DFT results

La2Cu2Au3 (C2/m) (external pressure of 3 GPa) was studied in rSCAN, where its computed band gap equals 0.00 eV. Within DFT-r2SCAN, Sr3BiO6 (R-3) (+1% uniaxial deformation along [0001]) is found to have a lattice constant a of 6.209 Å, a lattice constant c of 14.95 Å, a density of 5.666 g/cm³, a mean distance to the nearest neighbour of 2.217 Å, a shortest distance from Bi to its first shell of neighbours of 2.104 Å and a longest distance from Bi to its first shell of neighbours of 2.104 Å. Within rev-vdW-DF2, ScSiSe3 (Cmc21) (lattice fixed to that of ScGeSe3) is found to have a density of states within about 0.2 eV of the Fermi level of 0.233 states/eV per atom. In6As5Sb (P3m1) was studied in DFT-r2SCAN, where its formation energy equals -0.35 eV/atom. Within DFT-r2SCAN, In7N2PAs4 (Imm2) (external pressure of 3 GPa) is found to have a volume of 22.9 Å³/atom. Al2V3Mo2 (R-3m) was studied in DFT-PBEsol (remark: without LO-TO splitting), where its highest zone-center phonon equals 379 cm-1. Within PET-MAD-S 1.6 (machine-learned potential), AgCuBi (I4/mmm) (+2.4% uniaxial strain along [100]) is found to have an energy relative to the unstrained cell of 2.392 meV/atom and a uniaxial stress, positive in tension of 1.582 GPa. Na2Sc2As2O (I4/mmm) (+2.4% uniaxial deformation along [001]) was studied in DFT-r2SCAN, where its density of states within about 0.2 eV of the Fermi level equals 0.061 states/eV per atom, its energy relative to the unstrained cell equals 2.432 meV/atom and its uniaxial stress, positive in tension equals 1.646 GPa. Within SevenNet-0+D3(BJ) (machine-learned potential), C6H6Al2F2O4 (P-1) is found to have a formation energy of -1.03 eV/atom. Within DFT-HSE06, Cd5HgSTe5 (Pmm2) is found to have a computed smallest direct gap of 1.116 eV and a median energy of the optical transitions of 5.102 eV. Within DFT-PBEsol, PbCrF6 (Fm-3m) is found to have a lowest optical phonon at the zone centre (negative if imaginary) of -35.79 cm⁻¹. Co2Pt2Ni3 (Cm) was studied in SevenNet-l3i5 (machine-learned potential), where its bulk modulus equals 230 GPa. Ta2SiGe (Pmmm) was studied in DFT (LDA) (remark: doubtful: it includes the strain energy of another functional's geometry), where its formation energy equals -0.19 eV/atom. Within DFT-r2SCAN, RhSn (C2/m) is found to have a density of 10.58 g/cm³, a mean distance to the nearest neighbour of 2.700 Å, a lattice constant a of 9.612 Å, a lattice constant b of 3.367 Å, a lattice constant c of 4.410 Å and a β of the conventional cell of 102.8 °. Within SevenNet-l3i5 (machine-learned potential), Hf2MnTe4 (C2/m) is found to have a volume of 26.8 Å³/atom. Within SCAN, Ba8Sn3GeP8 (P1) (-2.4% biaxial strain in the (001) plane) is found to have a computed band gap of 0.51 eV. BeCu2ZrS4 (C2) was studied in DFT-HSE06, where its energy relative to the I-42m order equals -6.860 meV/atom. Zn6STe5 (P3m1) was studied in Stillinger-Weber (force field), where its shear modulus (Hill average) equals 25.35 GPa, its Young's modulus (Hill average) equals 67.37 GPa, its elastic constant C11 equals 106.1 GPa, its elastic constant C12 equals 53.68 GPa, its elastic constant C13 equals 43.63 GPa and its elastic constant C33 equals 98.35 GPa. Zr2IrNi3Si4 (P-4m2) (+0.5% (001) biaxial strain) was studied in DFT-PBEsol, where its density of states within about 0.2 eV of the Fermi level equals 0.396 states/eV per atom. Within LMBJ, ZnGa2SnO6 (R3) is found to have a computed smallest direct gap of 3.953 eV. Within HSEsol, TiCoPtZn (I-4m2) is found to have a magnetic moment of 0.00 μB/atom. Within HSE06+D3(BJ), AlAsSiS (P3m1) is found to have a computed band gap of 1.75 eV. RbLiH2Br2Cl2 (C2) (C2 order with 22% unlike pairs) was studied in DFT-PBEsol, where its formation energy equals -1.17 eV/atom. Within HSEsol, C14H16Sb2S6 (P-1) (external pressure of 4 GPa) is found to have a computed band gap of 0.86 eV. CsLiZrF6 (P312) was studied in DFT-r2SCAN, where its volume equals 18.5 Å³/atom. Within HSE06+D3(BJ), C30H16N9 (P-1) (external pressure of 2 GPa) (remark: doubtful: the run may have ended in a false, metastable or unconverged electronic or spin state) is found to have a computed band gap of 0.00 eV. MoPd3Ni (C2/c) was studied in DFT-PBEsol, where its volume equals 13.8 Å³/atom. InHgGaF6 (P312) was studied in DFT-HSE06, where its computed smallest direct gap equals 2.363 eV and its median energy of the optical transitions equals 6.755 eV. CdCoC4N4Se4 (I-4) was studied in HISS, where its magnetic moment equals 0.21 μB/atom. Within DFT (LDA), TiNBr (R-3m) is found to have an electron effective mass of 1.34 m_e. Within DFT-HSE06, Sc2NaInSe4 (P2/m) (remark: doubtful: it includes the strain energy of another functional's geometry) is found to have a formation energy of -1.56 eV/atom. Sc3In3HfSe8 (R-3m) was studied in MACE-MPA-0 (machine-learned potential) (remark: without LO-TO splitting), where its highest zone-center phonon equals 253 cm-1.